Calculated properties

r2SCAN meta-GGA gives a substitutional chromium impurity at the zirconium site in monoclinic ZrO2 in P2_1/c (N↑ − N↓ equivalent to 3 μB at q = -1 and 4 μB at q = -2) (remark: one vibration describes it poorly; the host also self-traps holes; such values missed their lab check) an emission linewidth at 0 K for hole capture by the -2 charge state of 0.45 eV. optB88-vdW//rev-vdW-DF2 predicts that CH3NH adsorbed on Al/Ni-terminated NiAl(110) (remark: the same calculation in rev-vdW-DF2 missed its lab check) has a formation energy E_f with respect to gaseous CH4, NH3 and H2 of 0.42 eV. r²SCAN on r²SCAN+rVV10 geometries gives an O atom (in ClMoO2; bonded to Mo) of the adsorbed product of the step MoO2Cl2 → MoO2Cl* + Cl* on bare GaN(10-10) (coverage 1.01 per nm²) (remark: the product may have lower forms; less sure, as electrons probably drifted into a level that the hole pulls down) an O Bader charge (core-hole state, incl. hole charge) of -0.48 e and an adsorbate's uptake of Bader electrons in response to core ionisation (overstates the charge transfer) of 0.55. PBEsol on HSE06 geometries predicts that a substitutional gold impurity at the hafnium site in monoclinic HfO2 in P2_1/c (charge -2, spin 1/2, about C1 symmetry, nucleus: O with 3 Hf at 2.13 to 2.18 Å and 1 Au at 2.23 Å, 2.23 Å from the atom with the most spin) has an isotropic part of the ¹⁷O hyperfine tensor of -64.6 MHz, a ¹⁷O anisotropic HFCC A_aniso (A∥ = A_iso + 2A_aniso) of -20.0 MHz, a CQ(¹⁷O) of -2.60 MHz and a spin density integrated over the atom's Voronoi cell of 0.127 electrons. harmonic transition-state theory on rev-vdW-DF2 predicts that the reaction Rh(CH2CHCHCH2)(Cp)* → Rh(CH2CHCCH2)(Cp)* + H* on Rh(211) precovered with 11.2 H per nm² (periodic surface cell of 1.78 square nanometres) (remark: this method missed its lab check on clean surfaces' barriers; may be too fast, as any rise to the separated fragments isn't counted) has a log10 of the rate constant of the forward reaction in s⁻¹ at 200 °C of 8.4, a log10 of the rate constant of the forward reaction in s⁻¹ at 300 °C of 9.3, a log10 of the rate constant of the forward reaction in s⁻¹ at 400 °C of 9.9 and a common logarithm of the reaction probability per surface collision from the gas phase at 300 °C, layer blocking not included of 0.0. PBEsol on rescaled r²SCAN geometries gives a free-standing 1.15 nm diameter [10-10] nanowire of Ru in P63/mmc (36 atoms per repeat, 300 K, current along the wire) (remark: not checked against measurements; functionals differ widely on its moments) a Sharvin conductance at a Fermi-level offset of -0.2 eV of 8.19 G₀, a Sharvin conductance at a Fermi-level offset of -0.1 eV of 8.12 G₀, a Sharvin conductance at a Fermi-level offset of +0.1 eV of 7.56 G₀ and a Sharvin conductance at a Fermi-level offset of +0.2 eV of 9.77 G₀. r²SCAN+rVV10 predicts that tricarbonyl(1,3-cyclohexadiene)ruthenium adsorbed on amorphous Al2O3 with 7.2 OH per nm² (molecular adsorption, coverage 0.90 nm⁻²) (remark: one small patch, and a learned potential made the glass; the surface is metastable, as it has a lower form) has a deformation energy of the substrate of 0.13 eV, a molecular deformation energy on adsorption of 0.04 eV, an adsorbate-surface interaction energy E_int at the adsorbed geometry of -1.10 eV and an adsorption energy contribution from nonlocal vdW correlation of -0.57 eV. PBE0-D3(BJ)/SMD//B3LYP-D4 gives the HF-induced splitting of the Si–N bond in a water-solvated silicon nitride cluster (Si(NH2)2(OH)-NH2) (3 additional explicit H₂O, etchant at 1 mol L⁻¹, associative reaction path) (remark: this method missed its lab check; the change with temperature is unreliable; ωB97M-V's Si-N barriers are far below those from measured etch rates) a decadic logarithm of the Eyring–Polanyi rate per bond in s⁻¹ at 80 °C with etchant at 1 mol dm⁻³ of 8.7. r²SCAN+rVV10 predicts that ZrO2:Ca (Pca2₁, 6.25% cation-site substitution, 3.12% of O sites vacant for charge balance) (0 GPa, one Zr30Ca2O62 quasirandom supercell, lowest of the unconstrained ferroelectric switching paths found, 32 formula units) (remark: the polar phase is strongly distorted) has a volume per cation at the transition state of 34.21 Å3 and a calculated E_gap (at the transition state) of 4.06 eV. PBEsol on rescaled r²SCAN geometries gives a free-standing 0.77 nm thick (100) film of NiSi in Pnma (12 atomic layers, both faces Si-terminated and cut 0.87 Å above the next Ni layer, with 5.4 F atoms/nm² adsorbed in an ordered layer on the top face, 300 K, current along [001]) (remark: not checked against measurements) a G_ball/W of 4.44 G₀/nm, a G_ballistic/A of 0.450 ×10¹⁵ S/m², a specific ballistic conductance (G/A) divided by its bulk value of 0.879, a conductivity relative to bulk at the same constant relaxation time of 0.424 and a ballistic conductance relative to the clean film along the same crystal direction of 1.08. scalar-relativistic CCSD(T) gives an isolated pair of neutral In and Ta atoms (lowest electronic state found, classical scattering by the repulsive part of the potential, by centre-of-mass energy) (remark: not checked against measurements) a transport cross-section σtr at E = 100 eV of 5.48 Å². rev-vdW-DF2//r²SCAN+rVV10 predicts that the reaction Ru(EtCp)* + H2 → RuH(EtCp)* + H* (with that H on an atom that held the fragment) on amorphous Si3N4 with 4.3 NH2 and 4.3 NH per nm², carrying the product of N-H* + Ru(EtCp)(dmpd) → N-Ru(EtCp)* + Hdmpd (1.16 nm² periodic slab model) (remark: not checked against measurements; a higher saddle may lie on the way; an unconfirmed saddle; its edge-sharing tetrahedra may be unusually reactive; one patch of a glass that a learned potential made; the precursor's own reaction is doubtful; the reference surface relaxed to a lower form; the slab has a lower form) has a saddle-point energy relative to the isolated reactants of 0.75 eV.